Computed values

crystal & space group & system & theory & remark & result & lab value \\
\hline
Ca4SnPbTe6 & C2/m & - & LDA & doubtful: it includes the strain energy of another functional's geometry & mixing energy relative to Ca2SnTe3 and Ca2PbTe3 in the Immm structure 0.010 meV per atom & - \\
In2SnS & I-42d & -1.5% equibiaxial strain in (001) & GGA-PBEsol & - & ΔE vs. the undeformed cell 2.112 meV per atom; mean biaxial stress (tension positive) -0.751 GPa & - \\
Hf2TiN & Immm & - & HSE06 & - & formation enthalpy -0.99 eV per atom & - \\
LaCu2InO4 & P-3m1 & +1.5% biaxial strain in the (0001) plane & HSE06 & - & calculated E_gap 1.51 eV & - \\
wurtzite zinc(II) sulfide & P63mc & -2.4% uniaxial deformation along [11-20], cell otherwise fixed & HSE06 & - & calculated lowest direct bandgap 3.318 eV & unstrained ZnS (2H, P63mc): band gap 3.91 eV (2 K, gap at Gamma) \\
Ru3Pt & Pm-3m & - & r2SCAN+rVV10 & - & cell volume per atom 13.8 Å^3/atom & - \\
InGa2Al3Sb6 & P3m1 & -2% equibiaxial strain in (11-20) & GGA-PBEsol & - & ΔE vs. the undeformed cell 7.754 meV per atom; mean biaxial stress (tension positive) -2.101 GPa & - \\
LiHSe & Cc & +1.6% uniaxial strain along [001] & MS1 & - & cell volume per atom 18.5 Å^3/atom & - \\